{"formula": "N adsorbed on clean Rh(111), coverage 16.1 nm⁻²", "case": "0.75 nm² surface cell", "xc": "rev-vdW-DF2//r2SCAN+rVV10", "remark": "a rebuilt layer, which a real surface needn't reach; r2SCAN+rVV10 missed its lab check on level shifts; r2SCAN+rVV10's magnetism here may be an artefact", "work function Φ [eV]": 5.83, "shift in work function (ΔΦ) caused by the surface modification [eV]": 0.39}
{"formula": "a-GaZnO (Ga:Zn = 5:1)", "case": "Ga atom (bonded to 4 O; 3.88 Å from the defect) at an O vacancy holding one H (charge +1; as H on metal; the missing O was bonded to 2 Ga and 1 Zn; nearest metals Ga at 1.7 Å, Zn at 2.0 Å, Ga at 2.5 Å, Ga at 2.8 Å and Ga at 3.2 Å)", "xc": "HSE06 on r2SCAN geometries", "remark": "such values missed their lab check; a learned potential made the glass", "⁷¹Ga C_Q [MHz]": -22.5}
{"formula": "ZnO(10-10) (wurtzite, P6_3mc, bare surface)", "case": "ligand transfer O* + POCl3 → O-POCl2* + Cl*, which hands Cl to a top Zn atom (originally bonded to 3 O), 1.34 nm² surface cell", "xc": "ωB97M-V//r2SCAN+rVV10", "remark": "not checked against measurements", "activation energy from the adsorbed state [eV]": 0.19, "relative energy of the transition state, with the separated reactants as zero [eV]": -0.93, "E_b,rev [eV]": 2.79}
{"formula": "amorphous SiO2 surface with 4.1 OH groups per nm²", "case": "band of the antisymmetric C-H stretch of CH3 bonded to N (the higher in wavenumber of 2 such; 2 modes per cell) at the reacting site before the step O-H* + (O)2Hf(C5H5)(NMe2)* → (O)3Hf(C5H5)* + HNMe2 (earlier: HfCp(NMe2)3 binds at O-H and loses NMe2 as HNMe2, then the grafted group loses NMe2 as HNMe2 to another O-H), cell area 1.5 nm²", "xc": "rev-vdW-DF2", "remark": "one small patch, and a learned potential made the glass", "average interatomic distance in the bonds that stretch [Å]": 1.104}
{"formula": "formation of CH3CHI* and H* from CH3CH2I* on the Ir(111) slab with Cp preadsorbed at a surface density of 1.9 nm⁻²", "case": "surface cell area 1.61 nm²", "xc": "optB88-vdW//rev-vdW-DF2", "remark": "the same calculation in rev-vdW-DF2 missed its lab check on clean surfaces' barriers; the layer has a lower arrangement that the search missed; the clean surface's cell may differ in width; further bonds break past the saddle", "change in transition-state energy from the clean surface, with both energies relative to the gas [eV]": 0.42}
{"formula": "clean (0001) surface of the β polymorph of Si3N4", "case": "band of the C-H stretch of CH3 bonded to Si (the higher in wavenumber of 2 such; one mode per cell) at the reacting site after the step SiMe3(NMe2) → SiMe3* + NMe2*, cell area 1.5 nm²", "xc": "rev-vdW-DF2", "remark": "such values missed their lab check in r2SCAN+rVV10; the product may have lower forms", "band position (harmonic approximation) [1/cm]": 3037}
{"formula": "perovskite SrHfO3 with 1 La for Sr and 1 Na for Sr in 8 formula units", "case": "lowest arrangement found, stress-free, space group Pm", "xc": "r2SCAN+rVV10", "remark": "not checked against measurements", "average Sr bond length [Å]": 2.667, "min. Sr bond length [Å]": 2.489, "Sr-site ECoN": 8.1, "maximum atomic displacement of Sr relative to its ideal position [Å]": 0.21, "average La bond length [Å]": 2.573, "min. La bond length [Å]": 2.428}
{"formula": "β-ZrF4(100)", "case": "ligand transfer F* + Al(CH3)3 → CH3* + AlF(CH3)2, which hands CH3 to a top Zr atom (originally bonded to 6 F; already with 1 CH3 in place of as many F), 1.54 nm² cell", "xc": "RPBE//r2SCAN+rVV10", "remark": "not checked against measurements", "reactant adsorption energy before reaction (negative means binding) [eV]": 0.12, "energy of the adsorbed product state with respect to the separated reactants [eV]": 0.81, "reaction energy ΔE = E(separated products) − E(separated reactants), lowest-energy surface structure found [eV]": 0.60}
{"formula": "InGaZnO4 quenched into the amorphous state at 3 K ps⁻¹", "case": "Zn atom (bonded to 4 O; 3.25 Å from the defect) at an O vacancy holding one H (charge -1; as H on metal; the missing O was bonded to 1 In, 1 Ga and 1 Zn; nearest metals Ga at 1.6 Å, In at 1.9 Å, Zn at 1.9 Å, Ga at 3.2 Å and In at 3.5 Å)", "xc": "r2SCAN meta-GGA", "remark": "not checked against measurements; a learned potential made the glass; metals trap two of the electrons, and in HSE06 such forms are almost never as stable as charge +1; includes a lasting rearrangement of the glass; without the cell's charged background, about 0.2 eV higher per unit of positive charge; with the core hole its sign may differ", "initial-state Zn 1s binding energy relative to the average for zinc in the defect-free film [eV]": 0.17, "Zn 1s binding energy shift in the initial-state approximation, relative to the same atom without the defect [eV]": -0.03}
{"formula": "monoclinic HfO2", "sg": "P21/c", "case": "C on O's site next to Sn on Hf's site, on the O site with 3 Hf neighbours at a mean 2.08 Å, net spin 1 μB at charge +3 and 0 μB at charge +2", "xc": "r2SCAN + one-dimensional multiphonon theory with HSE06 coupling", "remark": "it has rearranged away from the named sites; one charge is never the lowest (negative U); the host also self-traps holes; the repulsion is overstated; depends on where the coupling is taken; such values missed their lab check badly, and real capture can be far faster", "direct nonradiative multiphonon hole capture cross section at T = 300 K, initial charge state +2 [cm²]": 3.5e-22}
{"formula": "Ge•(Si₂Ge) dangling bond near the relaxed Si0.5Ge0.5(001)/SiO2 boundary", "case": "0.5 Å into the Si0.5Ge0.5 from interface 2, total charge +1, reaction: Ge-H + H on an anion → bare Ge + H2", "xc": "HSE06 hybrid DFT", "remark": "one path at one site in one model; this method missed its lab check", "forward energy barrier [eV]": 0.43, "E_TS − E_FS [eV]": 0.20, "reaction energy (negative = exothermic) [eV]": 0.23}
{"formula": "gaseous RuHCl", "case": "name: chlorohydridoruthenium", "xc": "binary-encounter-Bethe (BEB) theory on Hartree-Fock orbitals with an ωB97M-V threshold", "remark": "not checked against measurements; a ground state's spin is unsure", "total electron ionization cross section at 10 eV [Å²]": 0.00138, "total electron ionization cross section at 12 eV [Å²]": 0.281}
{"formula": "AlN(10-10) slab with a single H adsorbed on every top-layer N and a single OH on every top-layer Al", "case": "band of the bend of NH bonded to three Al (mixed with the bend of OH bonded to Al and Mo; the 2nd highest in wavenumber of 3 such; 2 modes per cell) at the reacting site after the step O-H* + MoO2Cl2 → O-MoO2Cl* + HCl, cell area 0.9 nm²", "xc": "rev-vdW-DF2", "remark": "not checked against measurements; the product may have lower forms", "infrared band strength per cell for out-of-plane polarisation [km/mol]": 200}
{"formula": "amorphous oxide with a metal composition of In:Ga:Zn = 10:1:1", "case": "O atom (bonded to 2 In and 1 Ga; 3.01 Å from the defect) at an O vacancy (charge +2; the missing O was bonded to 4 In; nearest metals In at 2.3 Å, In at 2.5 Å, In at 2.5 Å, In at 3.1 Å and In at 3.6 Å)", "xc": "r2SCAN meta-GGA", "remark": "not checked against measurements; a learned potential made the glass; without the cell's charged background, about 0.2 eV higher per unit of positive charge; with the core hole its sign may differ", "initial-state O 1s binding energy relative to the average for oxygen in the defect-free film [eV]": 0.35, "O 1s binding energy shift in the initial-state approximation, relative to the same atom without the defect [eV]": 0.42}
{"formula": "reaction Al(EtCp)I2* → AlI2* + (EtCp)* on Al-terminated Ni2Al3(10-11)", "xc": "optB88-vdW//rev-vdW-DF2", "remark": "the same calculation in rev-vdW-DF2 missed its lab check", "transition-state energy relative to the gas-phase reactant [eV]": -2.41}
{"formula": "reaction Hf(CH3NCH2)(N(CH3)2)2(Cp)* → Hf(N(CH3)2)2(Cp)* + CH3NCH2* on Si-terminated HfSi(210) (axes b < c < a)", "xc": "harmonic transition-state theory on r2SCAN+rVV10//rev-vdW-DF2", "remark": "the same calculation in rev-vdW-DF2 missed its lab check on barriers; no saddle was found on the path", "log10 k_fwd (s⁻¹) at 200 °C": 10.2, "log10 k_fwd (s⁻¹) at 300 °C": 11.0, "log10 k_fwd (s⁻¹) at 400 °C": 11.5, "lg(k_rev/s⁻¹) at 300 °C, site-normalised, unit coverages": 2.7}
{"formula": "monolayer ZrOF2 in the NbOI2 structure", "case": "relaxed from a polar initial structure", "xc": "DFT-LDA", "remark": "not checked against measurements; it has no polar well", "VB edge position relative to E_vac on the upper side [eV]": -7.053, "conduction band minimum relative to the top vacuum level [eV]": -3.692}
{"formula": "hydroxylated hexagonal La2O3(0001), with 10.0 OH per nm²", "case": "C atom (bonded to 3 H and C; one of 2 alike) of intact adsorbed acetylacetone (enol), coverage 0.83 per nm²", "xc": "r2SCAN ΔSCF on r2SCAN+rVV10 geometries", "remark": "not checked against measurements; one of several forms of this termination; the surface is metastable, as it has a lower form; at best metastable, as a reacted form is lower; a bond of the surface opens", "initial-state part of the C 1s shift (relative to C bonded to 3 H and C in gaseous Hacac, a mean over 2 such atoms) [eV]": -1.17}
{"formula": "indium interfacial diffusion at the coincidence-lattice interface of Cu(111) against Si3N4(0001) in its β phase", "case": "9:1 surface unit cells, twist angle 0°, in-plane strain in Si3N4 of -0.3% and -0.3%", "xc": "GGA-PBEsol", "remark": "the same calculation in r2SCAN missed its lab check; an idealized interface", "E_a along [-101], with any defect formation energy included [eV]": 1.80, "E_a along [1-21], with any defect formation energy included [eV]": 1.80, "activation energy in the easiest direction minus the bulk value [eV]": 0.01, "activation energy in the easiest direction minus the bulk value, plus the segregation energy [eV]": -0.43}
{"formula": "Si(100)-(2×1):H with one H per dimer Si atom", "case": "one impact of a neutral 50 eV Ar atom, incident at 55° from the normal, on a line that passes 1.74 Å from H 1.4 Å above the top and 0.54 Å from H 1.4 Å above the top, slab at 0 K, at the moment of the greatest force on the projectile", "xc": "r2SCAN+rVV10 on r2SCAN geometries", "remark": "not checked against measurements; one trajectory, not a mean", "system potential energy measured from that of the unperturbed target and the free projectile [eV]": 11.20}
{"formula": "a-InGaO (In:Ga = 1:2)", "case": "O atom (bonded to 1 In and 3 Ga; to 1 In and 2 Ga without the defect; 2.77 Å from the defect) at interstitial H (charge -1; as a hydroxyl; nearest metals Ga at 2.4 Å, Ga at 2.6 Å, In at 2.6 Å, Ga at 2.7 Å and In at 3.0 Å)", "xc": "r2SCAN meta-GGA", "remark": "such values missed their lab check; a learned potential made the glass; metals trap two of the electrons, and in HSE06 such forms are almost never as stable as charge +1", "oxygen-17 quadrupolar coupling C_Q [MHz]": -4.17, "quadrupole asymmetry parameter η": 0.84}
{"formula": "HF-promoted aqueous Si–Br hydrolysis in SiH2(SiH3)–Br (a model cluster for Si after halogen etching)", "case": "3 additional explicit water molecules, 1 M etchant, direct pathway without an adduct, not the lowest path found", "xc": "ωB97M-V/C-PCM//B3LYP-D4", "remark": "this method missed its lab check; rough, as a constrained structure stands in for a saddle", "overall free-energy barrier ΔG‡ (25 °C, largest climb from the reactants or any earlier minimum) [kJ/mol]": 38.2}
{"formula": "a-GaZnO (Ga:Zn = 1:2)", "case": "O atom (bonded to 2 Ga and 2 Zn at 1.84 to 2.11 Å), defect-free quenched configuration #5", "xc": "LAK on r2SCAN geometries", "remark": "such values missed their lab check; a learned potential made the glass", "oxygen-17 quadrupolar coupling C_Q [MHz]": 1.80}
{"formula": "tetragonal TiAl3 (titanium trialuminide)", "sg": "I4/mmm", "case": "dissolved Bi, chemical-potential range limited by precipitation of the pure elements or by vacancies forming spontaneously, without other compounds as competing phases", "xc": "r2SCAN meta-GGA", "remark": "this method missed its lab check; this route is in doubt", "Ti-rich equilibrium activation enthalpy of diffusion via V_Al, with its most stable site as the zero of energy [eV]": 2.58, "Al-rich equilibrium activation enthalpy of diffusion via V_Al, with its most stable site as the zero of energy [eV]": 3.16}